DFT results

Sr7Mn16GeF48 in P31m was studied in HSE06 hybrid DFT, where its formation energy per atom equals -3.19 eV/atom.
Be5Ge2Si3N10 in I-4 was studied in r2SCAN meta-GGA, where its net magnetization equals 0.00 μ_B/atom.
Within HSE06 hybrid DFT, AgMn12Se12At in R3 is found to have a maximum magnetic moment on an individual atom of 4.40 μB and a μ_0M of 0.00 T.
Within r2SCAN meta-GGA, Li6HgSi3Te2S8 in C2, No. 5 is found to have a formation energy per atom of -1.01 eV/atom.
Within r2SCAN meta-GGA, the (110) facet of Nb4Co3NiSn4 in P-43m, No. 215 (without spin polarization) is found to have a surface energy σ of 1.94 J m-2.
Within HSE06 hybrid DFT, NaSiSe2 in P2/c, No. 13 is found to have a calculated band gap of 2.68 eV.
Within r²SCAN+rVV10, Ag2ZnSnTe2S2 in Fmm2 is found to have a net magnetization of 0.00 μ_B/atom.
Ba2Zr6BCl17 in I4/m was studied in r²SCAN+rVV10, where its formation energy per atom equals -2.32 eV/atom.
Within r2SCAN meta-GGA, MgCoCrO4 in P4_122, No. 91 is found to have a compression modulus of 193 GPa.
BeHgSi2As4 in I-4 was studied in HSE06 with spin-orbit coupling, where its calculated band gap equals 1.55 eV.
Within r²SCAN+U, PbCu4Au3O12 in Im-3 is found to have a compression modulus of 182 GPa.
Within r2SCAN meta-GGA, Fe5B2As in I4/mcm, No. 140 is found to have a D_calc of 7.55 g/cm3, an E_hull (compound itself excluded from the hull) of 52 meV atom⁻¹, an energy of cohesion of 4.98 eV/atom and a density of states at the Fermi energy of 0.43 per eV per atom.
Ba3Lu2O5I2 in I4/mmm, No. 139 was studied in r2SCAN meta-GGA, where its shear modulus equals 24 GPa and its Young's modulus equals 58 GPa.
Within r²SCAN+D4, ordered Ta3Se0.5S0.5 in P4mm, No. 99 is found to have an average volume per atom of 18.2 Å³/atom.
Within r2SCAN meta-GGA, VAl4 in P2_1/m, No. 11 (remark: the magnetic order is undecided) is found to have a maximum magnetic moment on an individual atom of 0.54 μB, a μ_0M of 0.00 T, a modulus of the electron spin polarization P(E_F) of 0.00 % and an energetic preference for ferromagnetism over the lowest-lying alternative ordering of -3 meV per magnetic atom.
Within r2SCAN meta-GGA, the (111) facet of Tm4Rh7Ge6 in Im-3m, No. 229 is found to have a surface energy σ of 1.61 J m-2.
Within r2SCAN meta-GGA, the (001) facet of Mg3HfBe2B26 in P-1, No. 2 (remark: the crystal distorts in a learned potential) is found to have an ionization energy (IE) calculated with a semilocal XC functional of 4.19 eV and a semi-local DFT electron affinity (EA) of 3.35 eV.
Within r²SCAN+rVV10, the (20-1) facet of CuIn2VSe4 in C2, No. 5 is found to have a VBM depth below vacuum of 4.75 eV.
Within r2SCAN meta-GGA, Ag3Hg in Amm2, No. 38 is found to have an average volume per atom of 18.3 Å³/atom.
The (010) facet of CsLi2AlAs2 in Ibam, No. 72 was studied in band alignment in G0W0 (on r²SCAN's bands), where its IP (G0W0) equals 2.03 eV and its G0W0 electron affinity of the most stable surface equals -0.52 eV.
Ga3AsS3 in Pmn2_1, No. 31 was studied in r²SCAN+rVV10, where its D_calc equals 4.18 g/cm3, its E_hull (compound itself excluded from the hull) equals 31 meV atom⁻¹ and its energy of cohesion equals 3.73 eV/atom.
TiNbGe4 in F222, No. 22 was studied in r²SCAN+rVV10, where its D_calc equals 7.52 g/cm3, its E_hull (compound itself excluded from the hull) equals 22 meV atom⁻¹, its energy of cohesion equals 5.05 eV/atom and its density of states at the Fermi energy equals 0.33 per eV per atom.
Hf3Ti2N6 in R-3m, No. 166 was studied in GGA-PBEsol, where its shear modulus equals 111 GPa and its Young's modulus equals 289 GPa.
The (01-12) facet of CaPoO3 in R3c, No. 161 was studied in r2SCAN meta-GGA, where its surface energy σ equals 0.50 J m-2.
MgRu30Zn4Si in P-1, No. 2 was studied in r2SCAN meta-GGA, where its formation energy per atom equals 0.00 eV/atom.
GeSe in Pnma was studied in r²SCAN+rVV10, where its shear modulus equals 19 GPa and its Young's modulus equals 46 GPa.
ordered AlAs0.25P0.75 in P6_3mc, No. 186 was studied in r²SCAN+rVV10, where its compression modulus equals 88 GPa.
K3Mg3H2F7 in P4/mmm, No. 123 was studied in HSE06 hybrid DFT, where its net magnetization equals 0.00 μ_B/atom.
YCu2ScO4 in R-3m was studied in HSE06 hybrid DFT, where its calculated band gap equals 3.72 eV.
Y2Hf3N6 in C2/m, No. 12 was studied in r2SCAN meta-GGA, where its D_calc equals 8.73 g/cm3, its E_hull (compound itself excluded from the hull) equals 32 meV atom⁻¹ and its energy of cohesion equals 7.02 eV/atom.
Within r²SCAN+rVV10, 4H-SiC is found to have an energy separation to the next conduction band at the CBM of 0.17 eV, a minimum VB1–VB2 splitting over states near the VBM of 0.00 eV, a m_h* along the lightest direction of 1.23 m_0, a hole effective mass in the heaviest direction of 1.35 m_0, a splitting between the spin-up and spin-down valence band maxima of 0.00 eV and a separation ΔE between the top valence band and the next lower band at the hole band edge of 0.00 eV. Experimentally, it has a hole mass of 1 m_e (4H, density-of-states).
Ba4Zr4Al14Te in P2/m, No. 10 was studied in r2SCAN meta-GGA, where its shear modulus equals 28 GPa and its Young's modulus equals 66 GPa.